First-principles data

| Crystal | Space group | Functional | Remark | Result |
|---|---|---|---|---|
| SrMg5As4 | P-3m1 | r²SCAN | - | magnetization M 0.00 μB per atom |
| tetragonal LaIrP | I4$_{1}$md, no. 109 | r²SCAN | - | ρ$_{calc}$ 9.71 g/cm^3; cohesive energy E$_{c}$ 6.14 eV atom⁻¹; DOS(E$_{F}$) 0.53 per eV per atom |
| rhombohedral TmOBr | R$\bar{3}$m, no. 166 | vdW-DF-cx | 4f moments left out | magnetization M 0.00 μB per atom |
| hexagonal Nd$_{2}$Zn$_{3}$P$_{4}$ | P6$_{3}$/mmc, no. 194 | r²SCAN | - | ρ$_{calc}$ 5.28 g/cm^3; decomposition energy (negative if stable) 2 meV/atom; DOS(E$_{F}$) 0.06 per eV per atom |
| cubic InCsI3 | Pm-3m | r2SCAN+rVV10, for the best-conducting or the mean polarisation | - | threshold energy for interband transitions to give ε″ = 1 (most conductive or averaged polarisation) 2.22 eV; lowest plasmon energy (best-conducting or mean polarization) 1.30 eV |
| monoclinic LuCBr | C2/m, no. 12 | r2SCAN+rVV10 | - | magnetization M 0.00 μB per atom |
| TaVAl6 | P4/mmm | r²SCAN | - | rms Fermi velocity 2.67 10⁵ m/s |
| β-BiTaO$_{4}$ | - | HSE06 | without LO-TO splitting | highest Γ-point phonon frequency 929 cm-1 |